Relaxed structures from a DFT study of In at the (20-21)[1-210] symmetric tilt grain boundary in hcp Ru

They can include metastable forms and reference structures, such as a clean host or a free molecule. Learned potentials proposed many of the starting structures, and made any amorphous part.

A periodic cell (InRu131), relaxed in r2SCAN with the first 18 atoms held:
132
Lattice="8.1123 0 0 -4.0562 8.8405 0 0 0 25.0707" pbc="T T T"
Ru 1.352 1.648 0
Ru 4.056 1.648 0
Ru 6.76 1.648 0
Ru -1.352 8.221 0
Ru 1.352 8.221 0
Ru 4.056 8.221 0
Ru -1.352 4.112 1.175
Ru 1.352 4.112 1.175
Ru 4.056 4.112 1.175
Ru -2.704 6.351 1.331
Ru 0 6.351 1.331
Ru 2.704 6.351 1.331
Ru -2.704 6.351 23.74
Ru 0 6.351 23.74
Ru 2.704 6.351 23.74
Ru -1.352 4.112 23.895
Ru 1.352 4.112 23.895
Ru 4.056 4.112 23.895
Ru 1.349 0.004 2.201
Ru 4.053 0.003 2.201
Ru 6.757 0.003 2.202
Ru 0 2.246 2.364
Ru 2.704 2.247 2.362
Ru 5.408 2.247 2.362
Ru -0.001 4.714 3.384
Ru 2.701 4.713 3.384
Ru 5.409 4.713 3.383
Ru -1.353 6.994 3.513
Ru 1.351 6.993 3.514
Ru 4.055 6.993 3.514
Ru -0.003 0.612 4.475
Ru 2.702 0.611 4.475
Ru 5.405 0.612 4.475
Ru 1.353 2.862 4.651
Ru 4.056 2.863 4.652
Ru 6.76 2.863 4.651
Ru -1.358 5.351 5.605
Ru 1.351 5.351 5.605
Ru 4.053 5.351 5.604
Ru -2.706 7.608 5.795
Ru 0.001 7.61 5.796
Ru 2.706 7.608 5.795
Ru 1.348 1.229 6.719
Ru 4.053 1.23 6.718
Ru 6.758 1.23 6.72
Ru 0.001 3.488 6.908
Ru 2.706 3.491 6.906
Ru 5.409 3.491 6.906
Ru -2.698 5.98 7.87
Ru -0.002 5.974 7.875
Ru 2.693 5.98 7.87
Ru -1.354 8.235 8.038
Ru 1.353 8.234 8.039
Ru 4.057 8.229 8.042
Ru -0.003 1.832 9.009
Ru 2.701 1.856 8.994
Ru 5.405 1.856 8.995
Ru -1.354 4.105 9.129
Ru 1.352 4.106 9.128
Ru 4.055 4.123 9.142
Ru -1.379 6.573 10.102
Ru 1.373 6.573 10.104
Ru 4.053 6.586 10.164
Ru 4.055 0.033 10.283
Ru -2.699 8.833 10.324
Ru 2.698 8.832 10.324
Ru 1.353 2.479 11.192
Ru 4.051 2.481 11.203
Ru 6.75 2.479 11.193
Ru -0.001 4.66 11.377
Ru 2.7 4.723 11.356
Ru 5.41 4.723 11.354
Ru -0.002 0.634 12.537
Ru 2.651 0.671 12.536
Ru 5.456 0.671 12.536
In -0.005 7.143 12.535
Ru -2.769 7.187 12.535
Ru 2.76 7.189 12.534
Ru -0.003 4.658 13.694
Ru 2.698 4.723 13.716
Ru 5.408 4.722 13.716
Ru 1.354 2.478 13.879
Ru 4.051 2.479 13.868
Ru 6.75 2.478 13.879
Ru -2.701 8.832 14.747
Ru 2.696 8.831 14.747
Ru 4.054 0.03 14.789
Ru 4.054 6.584 14.907
Ru -1.379 6.572 14.969
Ru 1.372 6.572 14.968
Ru -1.356 4.104 15.943
Ru 1.351 4.104 15.943
Ru 4.054 4.121 15.928
Ru -0.003 1.83 16.063
Ru 2.701 1.854 16.076
Ru 5.405 1.854 16.076
Ru -1.356 8.233 17.033
Ru 1.352 8.233 17.033
Ru 4.054 8.227 17.03
Ru -2.699 5.979 17.201
Ru -0.003 5.973 17.196
Ru 2.692 5.979 17.201
Ru -0.001 3.487 18.164
Ru 2.704 3.49 18.165
Ru 5.407 3.49 18.165
Ru 1.347 1.228 18.351
Ru 4.052 1.228 18.353
Ru 6.758 1.228 18.351
Ru -2.707 7.608 19.276
Ru -0.001 7.609 19.276
Ru 2.705 7.608 19.276
Ru 1.351 5.35 19.465
Ru 4.052 5.35 19.466
Ru -1.359 5.35 19.465
Ru 1.352 2.861 20.42
Ru 4.056 2.862 20.419
Ru 6.759 2.861 20.42
Ru -0.002 0.612 20.596
Ru 2.702 0.61 20.596
Ru 5.406 0.611 20.595
Ru -1.353 6.994 21.558
Ru 1.35 6.993 21.558
Ru 4.055 6.993 21.557
Ru -0.001 4.714 21.686
Ru 2.701 4.713 21.687
Ru 5.409 4.713 21.686
Ru -0.001 2.246 22.707
Ru 2.702 2.247 22.709
Ru 5.407 2.246 22.709
Ru 1.35 0.003 22.869
Ru 4.053 0.003 22.869
Ru 6.758 0.003 22.87

A periodic cell (InRu131), relaxed in r2SCAN with the first 18 atoms held:
132
Lattice="8.1123 0 0 -4.0562 8.8405 0 0 0 25.0707" pbc="T T T"
Ru 1.352 1.648 0
Ru 4.056 1.648 0
Ru 6.76 1.648 0
Ru -1.352 8.221 0
Ru 1.352 8.221 0
Ru 4.056 8.221 0
Ru -1.352 4.112 1.175
Ru 1.352 4.112 1.175
Ru 4.056 4.112 1.175
Ru -2.704 6.351 1.331
Ru 0 6.351 1.331
Ru 2.704 6.351 1.331
Ru -2.704 6.351 23.74
Ru 0 6.351 23.74
Ru 2.704 6.351 23.74
Ru -1.352 4.112 23.895
Ru 1.352 4.112 23.895
Ru 4.056 4.112 23.895
Ru 1.349 0.006 2.2
Ru 4.051 0.007 2.202
Ru 6.76 0.007 2.202
Ru 0.001 2.25 2.361
Ru 5.408 2.25 2.365
Ru 2.703 2.25 2.361
Ru -0.002 4.718 3.382
Ru 2.704 4.719 3.382
Ru 5.407 4.717 3.382
Ru -1.353 7 3.512
Ru 1.351 7 3.515
Ru 4.057 7.001 3.513
Ru -0.005 0.621 4.471
Ru 2.703 0.621 4.471
Ru 5.405 0.623 4.472
Ru 1.352 2.873 4.654
Ru 4.058 2.87 4.654
Ru 6.758 2.87 4.654
Ru -1.355 5.363 5.605
Ru 1.348 5.362 5.607
Ru 4.052 5.363 5.604
Ru -2.704 7.624 5.796
Ru 0.001 7.627 5.791
Ru 2.704 7.626 5.792
Ru 1.349 1.245 6.734
Ru 4.042 1.25 6.727
Ru 6.768 1.25 6.727
Ru 0 3.507 6.902
Ru 2.705 3.507 6.903
Ru 5.409 3.51 6.903
Ru -2.707 5.983 7.867
Ru -0.006 6 7.851
Ru 2.704 6.001 7.853
Ru -1.351 8.231 8.045
Ru 1.352 8.237 8.036
Ru 4.055 8.231 8.045
Ru 5.405 1.846 9.01
Ru -0.035 1.854 8.954
Ru 2.733 1.855 8.954
Ru -1.347 4.13 9.143
Ru 4.048 4.13 9.143
Ru 1.35 4.191 9.131
Ru -1.365 6.62 10.136
Ru 1.349 6.623 10.144
Ru 4.065 6.619 10.135
Ru 4.049 0.016 10.328
Ru 6.766 0.016 10.328
Ru -2.705 8.798 10.325
Ru 4.095 2.494 11.214
Ru 6.713 2.494 11.214
In 1.349 2.532 11.295
Ru -0.054 4.839 11.326
Ru 2.754 4.84 11.327
Ru 5.407 4.756 11.326
Ru 5.407 0.604 12.546
Ru -2.707 7.187 12.533
Ru -0.055 0.565 12.564
Ru 2.758 0.566 12.565
Ru 0.007 7.175 12.566
Ru 2.691 7.175 12.568
Ru 0.001 4.698 13.711
Ru 2.702 4.696 13.711
Ru 5.408 4.693 13.701
Ru 4.051 2.453 13.889
Ru 6.759 2.454 13.889
Ru 1.348 2.449 13.973
Ru -2.705 8.792 14.755
Ru 0.004 8.803 14.765
Ru 2.699 8.803 14.765
Ru -1.353 6.555 14.909
Ru 1.352 6.559 14.917
Ru 4.054 6.553 14.909
Ru -1.354 4.111 15.932
Ru 4.056 4.11 15.933
Ru 1.351 4.113 15.951
Ru -0.002 1.821 16.082
Ru 2.703 1.821 16.081
Ru 5.407 1.826 16.069
Ru -1.351 8.204 17.03
Ru 1.351 8.205 17.035
Ru 4.054 8.204 17.03
Ru -2.706 5.956 17.204
Ru -0.005 5.955 17.21
Ru 2.705 5.955 17.21
Ru -0.002 3.47 18.167
Ru 2.707 3.47 18.167
Ru 5.409 3.468 18.163
Ru 1.349 1.21 18.35
Ru 4.054 1.209 18.357
Ru 6.758 1.209 18.357
Ru -2.704 7.595 19.277
Ru 0 7.595 19.279
Ru 2.705 7.595 19.279
Ru -1.356 5.337 19.463
Ru 1.349 5.338 19.461
Ru 4.054 5.336 19.463
Ru 1.352 2.851 20.417
Ru 4.057 2.85 20.42
Ru 6.76 2.85 20.421
Ru -0.002 0.602 20.597
Ru 2.703 0.602 20.597
Ru 5.407 0.602 20.597
Ru -1.353 6.985 21.558
Ru 1.351 6.984 21.558
Ru 4.056 6.985 21.558
Ru -0.001 4.706 21.686
Ru 2.704 4.706 21.687
Ru 5.408 4.707 21.687
Ru -0.001 2.242 22.71
Ru 2.703 2.242 22.71
Ru 5.407 2.242 22.71
Ru 4.054 -0.001 22.869
Ru -2.706 8.839 22.868
Ru 2.702 8.839 22.869

A periodic cell (InRu131), relaxed in r2SCAN with the first 18 atoms held:
132
Lattice="8.1123 0 0 -4.0562 8.8405 0 0 0 25.0707" pbc="T T T"
Ru 1.352 1.648 0
Ru 4.056 1.648 0
Ru 6.76 1.648 0
Ru -1.352 8.221 0
Ru 1.352 8.221 0
Ru 4.056 8.221 0
Ru -1.352 4.112 1.175
Ru 1.352 4.112 1.175
Ru 4.056 4.112 1.175
Ru -2.704 6.351 1.331
Ru 0 6.351 1.331
Ru 2.704 6.351 1.331
Ru -2.704 6.351 23.74
Ru 0 6.351 23.74
Ru 2.704 6.351 23.74
Ru -1.352 4.112 23.895
Ru 1.352 4.112 23.895
Ru 4.056 4.112 23.895
Ru 1.348 0.004 2.202
Ru 4.054 0.004 2.201
Ru 6.758 0.004 2.202
Ru 0 2.249 2.362
Ru 2.704 2.248 2.364
Ru 5.408 2.247 2.363
Ru -0.001 4.716 3.384
Ru 2.703 4.717 3.385
Ru 5.407 4.717 3.385
Ru -1.355 6.996 3.513
Ru 1.354 6.997 3.513
Ru 4.056 6.996 3.514
Ru -0.003 0.612 4.472
Ru 2.701 0.616 4.475
Ru 5.405 0.617 4.475
Ru 1.351 2.867 4.65
Ru 4.056 2.864 4.656
Ru 6.761 2.868 4.65
Ru -1.355 5.357 5.608
Ru 1.348 5.357 5.607
Ru 4.053 5.354 5.608
Ru -2.704 7.621 5.803
Ru 0 7.619 5.799
Ru 2.704 7.621 5.803
Ru 1.345 1.243 6.717
Ru 4.053 1.234 6.725
Ru 6.759 1.244 6.717
Ru 0.001 3.492 6.917
Ru 2.702 3.498 6.899
Ru 5.41 3.498 6.898
Ru -2.707 5.968 7.868
Ru -0.003 5.985 7.876
Ru 2.7 5.969 7.867
Ru -1.375 8.224 7.999
Ru 1.375 8.224 7.999
Ru 4.056 8.219 8.058
Ru -0.003 1.868 9.012
Ru 2.675 1.911 8.983
Ru 5.432 1.913 8.982
Ru -1.351 4.124 9.14
Ru 1.349 4.124 9.141
Ru 4.055 4.114 9.144
Ru -1.384 6.501 10.177
Ru 1.381 6.499 10.177
Ru 4.053 6.558 10.182
Ru -2.775 8.825 10.328
In 0 8.792 10.318
Ru 2.774 8.824 10.327
Ru 1.349 2.471 11.206
Ru 4.051 2.516 11.222
Ru 6.754 2.472 11.206
Ru -0.001 4.705 11.386
Ru 2.706 4.707 11.392
Ru 5.403 4.707 11.391
Ru -0.001 0.604 12.546
Ru -2.708 7.174 12.543
Ru 2.7 7.175 12.542
Ru 2.664 0.609 12.568
Ru 5.445 0.61 12.568
Ru -0.005 7.12 12.61
Ru 2.699 4.718 13.736
Ru 5.41 4.718 13.734
Ru -0.001 4.703 13.751
Ru 1.351 2.474 13.879
Ru 4.053 2.467 13.876
Ru 6.755 2.474 13.879
Ru -0.001 8.825 14.748
Ru -2.703 8.826 14.755
Ru 2.701 8.824 14.754
Ru -1.352 6.582 14.93
Ru 1.347 6.582 14.93
Ru 4.054 6.585 14.918
Ru -1.356 4.113 15.942
Ru 1.352 4.112 15.943
Ru 4.055 4.11 15.932
Ru -0.002 1.833 16.068
Ru 2.702 1.833 16.068
Ru 5.406 1.834 16.068
Ru -1.354 8.216 17.032
Ru 1.352 8.216 17.032
Ru 4.055 8.215 17.03
Ru -2.709 5.967 17.21
Ru -0.003 5.966 17.209
Ru 2.704 5.966 17.21
Ru 0 3.479 18.164
Ru 2.707 3.479 18.166
Ru 5.407 3.478 18.166
Ru 1.349 1.222 18.349
Ru 4.053 1.22 18.35
Ru 6.758 1.221 18.349
Ru -2.703 7.604 19.276
Ru 0 7.604 19.277
Ru 2.703 7.604 19.276
Ru -1.356 5.344 19.462
Ru 1.349 5.344 19.462
Ru 4.052 5.346 19.462
Ru 1.352 2.857 20.419
Ru 4.056 2.857 20.419
Ru 6.76 2.857 20.419
Ru -0.002 0.607 20.594
Ru 2.703 0.608 20.596
Ru 5.406 0.608 20.596
Ru -1.354 6.99 21.557
Ru 1.351 6.99 21.556
Ru 4.055 6.99 21.558
Ru -0.001 4.71 21.686
Ru 2.703 4.71 21.687
Ru 5.407 4.71 21.687
Ru -0.001 2.246 22.707
Ru 2.703 2.244 22.708
Ru 5.408 2.244 22.708
Ru 1.35 0.001 22.869
Ru 4.054 0.001 22.869
Ru 6.758 0.001 22.869

A periodic cell (InRu131), relaxed in r2SCAN with the first 18 atoms held:
132
Lattice="8.1123 0 0 -4.0562 8.8405 0 0 0 25.0707" pbc="T T T"
Ru 1.352 1.648 0
Ru 4.056 1.648 0
Ru 6.76 1.648 0
Ru -1.352 8.221 0
Ru 1.352 8.221 0
Ru 4.056 8.221 0
Ru -1.352 4.112 1.175
Ru 1.352 4.112 1.175
Ru 4.056 4.112 1.175
Ru -2.704 6.351 1.331
Ru 0 6.351 1.331
Ru 2.704 6.351 1.331
Ru -2.704 6.351 23.74
Ru 0 6.351 23.74
Ru 2.704 6.351 23.74
Ru -1.352 4.112 23.895
Ru 1.352 4.112 23.895
Ru 4.056 4.112 23.895
Ru 1.349 0.001 2.201
Ru 4.053 0.001 2.201
Ru 6.758 0.001 2.201
Ru 0 2.244 2.361
Ru 2.703 2.244 2.362
Ru 5.409 2.244 2.362
Ru -0.001 4.71 3.383
Ru 2.703 4.711 3.384
Ru 5.407 4.711 3.384
Ru -1.353 6.989 3.515
Ru 1.351 6.99 3.514
Ru 4.056 6.991 3.513
Ru -0.002 0.61 4.475
Ru 2.702 0.608 4.476
Ru 5.404 0.609 4.476
Ru 4.056 2.859 4.649
Ru 1.355 2.86 4.651
Ru 6.758 2.859 4.651
Ru -1.356 5.346 5.608
Ru 1.349 5.346 5.608
Ru 4.052 5.345 5.604
Ru -2.705 7.606 5.795
Ru 0 7.6 5.8
Ru 2.705 7.607 5.795
Ru 1.349 1.225 6.716
Ru 4.053 1.219 6.718
Ru 6.756 1.225 6.718
Ru 0 3.486 6.907
Ru 2.704 3.487 6.91
Ru 5.409 3.488 6.91
Ru -2.706 5.978 7.86
Ru -0.003 5.965 7.877
Ru 2.701 5.979 7.86
Ru -1.353 8.223 8.036
Ru 1.352 8.224 8.036
Ru 4.057 8.225 8.043
Ru -0.003 1.845 9.008
Ru 2.709 1.828 9.001
Ru 5.398 1.827 9.002
Ru -1.383 4.095 9.097
Ru 1.381 4.096 9.097
Ru 4.055 4.108 9.129
Ru -1.392 6.638 10.133
Ru 1.387 6.639 10.132
Ru 4.053 6.608 10.157
Ru -2.709 8.826 10.317
Ru -0.001 8.812 10.343
Ru 2.708 8.826 10.318
Ru 1.373 2.401 11.2
Ru 6.732 2.401 11.2
Ru 4.052 2.462 11.209
In -0.003 4.7 11.351
Ru 2.769 4.72 11.355
Ru 5.338 4.72 11.354
Ru -0.001 0.611 12.54
Ru -2.708 7.191 12.533
Ru 2.7 7.193 12.533
Ru 2.702 0.613 12.551
Ru 5.406 0.613 12.551
Ru -0.004 7.197 12.594
Ru 2.698 4.729 13.709
Ru 5.414 4.729 13.709
Ru 1.348 2.481 13.88
Ru 4.053 2.485 13.873
Ru 6.759 2.482 13.88
Ru 0 4.743 13.863
Ru 4.055 0.003 14.752
Ru -2.709 8.837 14.758
Ru 2.706 8.837 14.757
Ru -1.367 6.617 14.932
Ru 1.364 6.618 14.931
Ru 4.054 6.593 14.908
Ru -1.372 4.131 15.937
Ru 1.37 4.13 15.937
Ru 4.056 4.134 15.932
Ru -0.002 1.847 16.066
Ru 2.705 1.856 16.068
Ru 5.404 1.855 16.068
Ru -1.355 8.232 17.032
Ru 1.353 8.232 17.031
Ru 4.056 8.235 17.028
Ru -2.711 5.981 17.212
Ru -0.002 5.979 17.209
Ru 2.708 5.981 17.211
Ru 0 3.492 18.166
Ru 2.709 3.49 18.17
Ru 5.406 3.49 18.17
Ru 1.349 1.234 18.351
Ru 4.054 1.232 18.351
Ru 6.759 1.234 18.35
Ru -2.704 7.615 19.276
Ru 0.001 7.614 19.276
Ru 2.704 7.615 19.276
Ru -1.355 5.354 19.462
Ru 1.35 5.354 19.462
Ru 4.053 5.355 19.465
Ru 1.352 2.866 20.418
Ru 4.056 2.864 20.42
Ru 6.761 2.865 20.418
Ru -0.001 0.615 20.596
Ru 2.703 0.615 20.596
Ru 5.407 0.616 20.596
Ru -1.353 6.995 21.557
Ru 1.351 6.996 21.556
Ru 4.056 6.996 21.558
Ru -0.001 4.716 21.687
Ru 2.704 4.715 21.688
Ru 5.407 4.715 21.687
Ru -0.001 2.248 22.707
Ru 2.703 2.248 22.707
Ru 5.408 2.247 22.707
Ru 1.35 0.004 22.869
Ru 4.054 0.004 22.87
Ru 6.758 0.004 22.87

A periodic cell (InRu131), relaxed in r2SCAN with the first 18 atoms held:
132
Lattice="8.1123 0 0 -4.0562 8.8405 0 0 0 25.0707" pbc="T T T"
Ru 1.352 1.648 0
Ru 4.056 1.648 0
Ru 6.76 1.648 0
Ru -1.352 8.221 0
Ru 1.352 8.221 0
Ru 4.056 8.221 0
Ru -1.352 4.112 1.175
Ru 1.352 4.112 1.175
Ru 4.056 4.112 1.175
Ru -2.704 6.351 1.331
Ru 0 6.351 1.331
Ru 2.704 6.351 1.331
Ru -2.704 6.351 23.74
Ru 0 6.351 23.74
Ru 2.704 6.351 23.74
Ru -1.352 4.112 23.895
Ru 1.352 4.112 23.895
Ru 4.056 4.112 23.895
Ru 1.35 0.001 2.2
Ru 4.053 0.002 2.202
Ru 6.758 0.003 2.201
Ru 0 2.246 2.361
Ru 2.704 2.246 2.361
Ru 5.408 2.247 2.364
Ru -0.003 4.71 3.382
Ru 2.706 4.71 3.381
Ru 5.408 4.712 3.383
Ru -1.354 6.989 3.515
Ru 1.351 6.991 3.512
Ru 4.058 6.989 3.514
Ru -0.003 0.61 4.472
Ru 2.702 0.61 4.472
Ru 5.405 0.61 4.473
Ru 1.352 2.861 4.653
Ru 4.057 2.862 4.65
Ru 6.76 2.861 4.65
Ru 1.349 5.349 5.615
Ru -1.346 5.355 5.613
Ru 4.044 5.355 5.613
Ru -2.704 7.612 5.795
Ru -0.002 7.611 5.792
Ru 2.705 7.611 5.792
Ru 1.349 1.216 6.73
Ru 4.047 1.234 6.71
Ru 6.763 1.234 6.712
Ru 0 3.473 6.908
Ru 2.705 3.473 6.908
Ru 5.409 3.488 6.912
Ru -0.027 5.958 7.832
Ru 2.725 5.959 7.831
Ru -2.707 5.964 7.88
Ru 1.353 8.27 8.003
Ru -1.347 8.22 8.051
Ru 4.05 8.22 8.05
Ru 0.002 1.839 8.994
Ru 2.695 1.84 8.993
Ru 5.405 1.837 9.008
Ru -1.356 4.114 9.134
Ru 1.35 4.063 9.138
Ru 4.057 4.115 9.135
Ru -1.415 6.564 10.171
In 1.349 6.612 10.22
Ru 4.113 6.564 10.17
Ru 4.017 0.071 10.307
Ru 6.794 0.07 10.308
Ru -2.706 8.834 10.32
Ru 1.347 2.474 11.195
Ru 4.053 2.476 11.217
Ru 6.752 2.475 11.218
Ru -0.044 4.637 11.409
Ru 2.742 4.636 11.411
Ru 5.406 4.688 11.382
Ru -0.004 0.613 12.546
Ru 2.705 0.613 12.546
Ru 5.405 0.593 12.542
Ru -2.709 7.186 12.513
Ru -0.03 7.188 12.649
Ru 2.724 7.189 12.649
Ru -0.004 4.725 13.745
Ru 2.706 4.726 13.745
Ru 5.407 4.73 13.73
Ru 1.348 2.482 13.868
Ru 4.055 2.48 13.873
Ru 6.754 2.48 13.873
Ru 1.35 0.003 14.755
Ru 4.052 0.006 14.768
Ru 6.762 0.006 14.77
Ru -1.352 6.598 14.929
Ru 1.349 6.595 14.913
Ru 4.051 6.598 14.928
Ru -1.355 4.125 15.937
Ru 1.35 4.125 15.94
Ru 4.055 4.124 15.938
Ru 0 1.848 16.069
Ru 2.7 1.848 16.069
Ru 5.406 1.842 16.067
Ru -1.354 8.226 17.033
Ru 1.35 8.223 17.031
Ru 4.057 8.226 17.032
Ru -2.707 5.973 17.215
Ru -0.007 5.975 17.215
Ru 2.705 5.975 17.215
Ru 0 3.487 18.166
Ru 2.705 3.487 18.165
Ru 5.409 3.484 18.166
Ru 1.349 1.229 18.35
Ru 4.053 1.23 18.352
Ru 6.757 1.229 18.351
Ru -2.704 7.612 19.279
Ru 0 7.611 19.278
Ru 2.704 7.611 19.278
Ru -1.354 5.351 19.463
Ru 1.349 5.351 19.464
Ru 4.051 5.352 19.463
Ru 1.352 2.862 20.419
Ru 4.056 2.863 20.419
Ru 6.76 2.862 20.419
Ru -0.002 0.613 20.596
Ru 2.703 0.613 20.597
Ru 5.407 0.613 20.595
Ru -1.353 6.994 21.558
Ru 1.351 6.994 21.558
Ru 4.055 6.994 21.558
Ru -0.002 4.713 21.687
Ru 2.704 4.713 21.687
Ru 5.407 4.713 21.688
Ru -0.001 2.247 22.708
Ru 2.703 2.247 22.709
Ru 5.407 2.246 22.707
Ru 1.35 0.003 22.869
Ru 4.054 0.003 22.87
Ru 6.758 0.003 22.87

A periodic cell (InRu131), relaxed in r2SCAN with the first 18 atoms held:
132
Lattice="8.1123 0 0 -4.0562 8.8405 0 0 0 25.0707" pbc="T T T"
Ru 1.352 1.648 0
Ru 4.056 1.648 0
Ru 6.76 1.648 0
Ru -1.352 8.221 0
Ru 1.352 8.221 0
Ru 4.056 8.221 0
Ru -1.352 4.112 1.175
Ru 1.352 4.112 1.175
Ru 4.056 4.112 1.175
Ru -2.704 6.351 1.331
Ru 0 6.351 1.331
Ru 2.704 6.351 1.331
Ru -2.704 6.351 23.74
Ru 0 6.351 23.74
Ru 2.704 6.351 23.74
Ru -1.352 4.112 23.895
Ru 1.352 4.112 23.895
Ru 4.056 4.112 23.895
Ru 1.352 0.003 2.2
Ru 4.054 0.005 2.199
Ru 6.755 0.003 2.201
Ru 0 2.247 2.363
Ru 2.706 2.245 2.364
Ru 5.406 2.246 2.364
Ru -0.001 4.713 3.381
Ru 2.703 4.715 3.381
Ru 5.407 4.715 3.382
Ru -1.352 6.999 3.514
Ru 1.351 6.998 3.515
Ru 4.055 6.998 3.516
Ru -0.003 0.615 4.487
Ru 2.693 0.619 4.481
Ru 5.414 0.62 4.481
Ru 1.355 2.87 4.651
Ru 4.056 2.869 4.657
Ru 6.757 2.87 4.651
Ru 4.052 5.341 5.615
Ru -1.362 5.363 5.597
Ru 1.355 5.365 5.598
Ru -2.703 7.6 5.802
Ru 0 7.613 5.802
Ru 2.704 7.599 5.802
Ru 1.38 1.225 6.684
Ru 4.052 1.219 6.746
Ru 6.725 1.224 6.684
Ru 2.699 3.491 6.917
Ru 5.414 3.492 6.918
Ru 0.001 3.556 6.866
Ru -2.71 5.972 7.862
Ru -0.002 5.977 7.874
Ru 2.706 5.972 7.863
Ru -1.358 8.221 8.065
Ru 1.358 8.222 8.063
Ru 4.057 8.153 8.053
In -0.003 1.845 8.995
Ru 2.763 1.839 9.021
Ru 5.343 1.84 9.023
Ru -1.383 4.198 9.145
Ru 1.379 4.198 9.145
Ru 4.055 4.121 9.152
Ru -1.349 6.582 10.184
Ru 1.342 6.582 10.182
Ru 4.054 6.59 10.168
Ru -2.68 8.762 10.379
Ru -0.001 8.81 10.352
Ru 2.677 8.76 10.38
Ru 4.05 2.485 11.219
Ru 1.346 2.49 11.28
Ru 6.756 2.49 11.28
Ru -0.001 4.705 11.37
Ru 2.696 4.723 11.374
Ru 5.412 4.722 11.375
Ru -0.005 7.176 12.537
Ru -0.002 0.598 12.56
Ru 2.699 0.603 12.559
Ru 5.41 0.602 12.558
Ru -2.706 7.172 12.571
Ru 2.697 7.171 12.572
Ru -0.002 4.718 13.727
Ru 2.702 4.71 13.728
Ru 5.407 4.71 13.727
Ru 1.352 2.477 13.89
Ru 4.051 2.478 13.877
Ru 6.751 2.477 13.89
Ru -2.703 8.825 14.758
Ru -0.001 8.823 14.756
Ru 2.7 8.825 14.759
Ru -1.354 6.581 14.919
Ru 1.35 6.58 14.918
Ru 4.054 6.58 14.904
Ru -1.356 4.119 15.938
Ru 1.352 4.119 15.938
Ru 4.054 4.116 15.94
Ru -0.003 1.838 16.057
Ru 2.703 1.836 16.072
Ru 5.404 1.836 16.072
Ru -1.354 8.217 17.031
Ru 1.351 8.217 17.032
Ru 4.055 8.219 17.027
Ru -2.706 5.968 17.209
Ru -0.003 5.968 17.208
Ru 2.7 5.968 17.209
Ru 0 3.479 18.162
Ru 2.704 3.481 18.165
Ru 5.409 3.48 18.165
Ru 4.053 1.222 18.349
Ru 1.35 1.221 18.351
Ru 6.756 1.221 18.351
Ru -2.704 7.605 19.276
Ru 0 7.606 19.276
Ru 2.705 7.605 19.276
Ru -1.356 5.346 19.46
Ru 1.349 5.346 19.46
Ru 4.053 5.347 19.461
Ru 1.351 2.858 20.418
Ru 4.056 2.858 20.417
Ru 6.76 2.858 20.417
Ru -0.002 0.609 20.594
Ru 2.701 0.608 20.595
Ru 5.407 0.608 20.595
Ru -1.353 6.991 21.556
Ru 1.351 6.991 21.557
Ru 4.055 6.99 21.557
Ru -0.001 4.711 21.686
Ru 2.702 4.711 21.686
Ru 5.408 4.711 21.686
Ru -0.001 2.244 22.708
Ru 2.703 2.246 22.706
Ru 5.408 2.246 22.707
Ru 1.351 0.002 22.87
Ru 4.054 0.002 22.868
Ru 6.757 0.003 22.87
